TlScGeBr₆ (P312) was studied in GLLB-SC (remark: doubtful), where its conduction-band effective mass equals 3.31 m₀.

Li2MgPbSe4 (I-4) was studied in HLE17, where its conduction-band effective mass equals 0.85 m₀.